Simulation summary

[r²SCAN] CaZnSi3O8 in #2, neutral vacancy on the O sublattice, O-rich: formation energy = 5.1 eV
[r2SCAN+rVV10] CsInI2 in #166: E_form = -1.1 eV per atom
[r²SCAN] KAg3S2 in #166: net magnetic moment μ = 0.0 Bohr magnetons per atom
[VASP (PBEsol with hybrid band edges)] hexagonal 4H-SiC with Al at a doping level of 10^20.3 cm⁻³ (growth conditions: 1800 °C, anion share 1): log₁₀(p/cm⁻³) = 17.76, acceptor ionization energy = 0.354 eV, dopant chemical potential relative to saturation = 0.323 eV